{"formula": "C₆H₈N₂O₃", "sg": "P-1", "xc": "DFT-HSE06", "calculated bandgap [eV]": 4.0}
{"formula": "Zr₄CaN₆", "sg": "Cmcm", "xc": "DFT-r2SCAN", "44 component of the elastic stiffness tensor in Voigt notation [GPa]": 115, "55 component of the elastic stiffness tensor in Voigt notation [GPa]": 68.2, "66 component of the elastic stiffness tensor in Voigt notation [GPa]": 99.9}
{"formula": "NpScRa₂O₆", "sg": "Fm-3m", "xc": "DFT-r2SCAN", "closest Sc–O contact distance [angstrom]": 2.14, "closest Np–O contact distance [angstrom]": 2.15, "closest Ra–O contact distance [angstrom]": 3.03}
{"formula": "RbBa(BF4)F2", "sg": "P1", "xc": "DFT-r2SCAN", "conduction-band effective mass [m_e]": 0.62}